Q: What does ωB97X-D3(BJ) give for the product complex of the gas-phase protolysis Rh(CH2CHCH2)3 + CH3CH2OH → Rh(CH2CHCH2)2(CH3CH2O) + CH3CHCH2 (singlet)?
A: The d(Rh–C) for the bond broken by the reaction is 2.27 angstrom, the Mayer bond order of the reaction's scissile Rh–C bond is 0.94, the d(H–O) for the bond broken by the reaction is 2.37 angstrom, the Mayer bond order of the reaction's scissile H–O bond is 0.00, the distance between the Rh and O atoms that become bonded in the reaction is 2.04 angstrom and the Mayer bond order of the Rh–O bond formed in the reaction is 0.60.

Q: What does ωB97X-D3(BJ) give for the pre-reactive complex for the protonolysis reaction Rh(CH2CHCH2)(CO)2 + PH3 → Rh(PH2)(CO)2 + CH3CHCH2 in the gas phase (spin-zero state)?
A: The d(Rh–C) for the bond broken by the reaction is 2.12 angstrom, the Mayer bond order of the reaction's scissile Rh–C bond is 1.85, the d(H–P) for the bond broken by the reaction is 1.42 angstrom, the Mayer bond order of the reaction's scissile H–P bond is 0.95, the distance between the Rh and P atoms that become bonded in the reaction is 2.35 angstrom and the Mayer bond order of the Rh–P bond formed in the reaction is 0.68.